Computed values

Task: estimate the r²SCAN result for Nb3GaN in Cmcm.
Answer: quadrupole coupling size (N) 0.817 MHz and highest NQR line (N) 0.758 MHz

Q: What does r²SCAN give for Ni14RhGa in Amm2?
A: The site moments (Rh) is 0.49 μB.